Within r2SCAN+U+rVV10, monoclinic VCdTlCl6 in C2/c is found to have a DOS effective mass m_d* of the conduction band of 6.2 mₑ, a CB effective density of states at 300 K of 3.9e+20 per cm³, an energy separation to the next conduction band of the same spin of 0.00 eV, a hole effective mass m_h* of 5.7 mₑ, a DOS effective mass m*_DOS (holes) of 5.8 mₑ and an effective DOS N_v (T = 300 K) of 3.5e+20 per cm³.

Rb2TcI5Br in I4mm was studied in r2SCAN+rVV10, where its E_f equals -0.99 eV/atom.

Within r2SCAN, monoclinic RuZnLa2O6 in P2_1/m is found to have a number of electrons in occupied 5d states per La atom of 1.2, an occupied La 5d band centre relative to the VBM of -4.03 eV, a number of electrons in occupied 4f states per La atom of 0.2, an occupied La 4f band centre relative to the VBM of -2.99 eV, a number of electrons in occupied 3d states per Zn atom of 9.9 and an occupied Zn 3d band centre relative to the VBM of -5.40 eV.

Within r2SCAN+U, Mn3O4F2 in P-1 is found to have a CBM effective mass of 1.60 mₑ.

orthorhombic AmBaO3 in Imma was studied in r2SCAN, where its DOS effective mass m_d* of the conduction band equals 1.9 mₑ, its CB effective density of states at 300 K equals 6.5e+19 per cm³, its energy separation to the next conduction band of the same spin equals 0.75 eV, its spin splitting between the conduction band edges equals 2.02 eV, its hole effective mass m_h* equals 3.8 mₑ and its DOS effective mass m*_DOS (holes) equals 7.9 mₑ.

Within HSE06, orthorhombic Cu3Ho2RbS5 in Cmcm (remark: 4f levels left out) is found to have a computed E_gap of 2.45 eV.

Within r2SCAN, Pt2AuZn in P4/mmm is found to have a free-carrier plasma energy without interband screening of 7.40 eV, an unscreened plasma energy (minimum over polarisation directions) of 7.15 eV, a plasmonic FOM (−Re ε/Im ε) at 633 nm of 0.24, an α_s (opaque sample) of 32 %, a VLT (10 nm film) of 24 % and a bandwidth of hyperbolic dispersion of 0.00 eV.

cubic HgCs2Te in Fm-3m was studied in HSE06, where its computed E_gap equals 2.44 eV.

Within r2SCAN+U, K2TlUCl8 in P2/m is found to have a m_e* (2° from [101]) of 6.6 mₑ.

Within r2SCAN+rVV10, monoclinic C6H14N4O8S2 in Cc is found to have a first-neighbor distance r(H–N) of 1.01 angstrom, a first-neighbor distance r(H–O) of 1.06 angstrom, a first-neighbor distance r(C–H) of 1.08 angstrom, a first-neighbor distance r(C–N) of 1.37 angstrom and a first-neighbor distance r(O–S) of 1.45 angstrom.

tetragonal NbK2O3F in I4mm was studied in HSE06, where its computed E_gap equals 3.06 eV.

Within r2SCAN, orthorhombic Ga4PdRuY2 in Amm2 is found to have a Pd quadrupolar coupling constant C_Q (absolute value) of 107 MHz and a highest nuclear quadrupole resonance frequency of palladium of 29.9 MHz.

SrRhIr in Imma was studied in r2SCAN, where its density of states at the Fermi level with spin-orbit coupling equals 1.00 per eV per atom.

Within r2SCAN+U shifted to the HSE06 gap, NiV3O8 in C2 is found to have a computed offset of the absorption onset above the band gap of 0.07 eV, a direct absorption onset at α = 10 μm⁻¹ of 2.63 eV, a coefficient of direct absorption for 589 nm light of 0.00 per μm and a theoretical maximum power conversion efficiency of a 0.5 μm thick solar cell from direct absorption of 12.3 %.

Within r2SCAN, CaHf(BO3)2 in R-3 is found to have an avg. Bader vol. (Ca) of 12.0 Å3, an avg. Bader vol. (Hf) of 9.9 Å3, an avg. Bader vol. (B) of 1.5 Å3 and an avg. Bader vol. (O) of 14.6 Å3.

triclinic RbSbClF3 in P-1 was studied in r2SCAN, where its Sb quadrupolar coupling constant C_Q (absolute value) equals 418 MHz, its highest nuclear quadrupole resonance frequency of antimony equals 124 MHz, its EFG V_zz (Cl) equals -4.82 ×10²¹ V/m², its Cl-site field-gradient asymmetry parameter equals 0.33, its Cl quadrupolar coupling constant C_Q (absolute value) equals 9.52 MHz and its highest nuclear quadrupole resonance frequency of chlorine equals 4.85 MHz.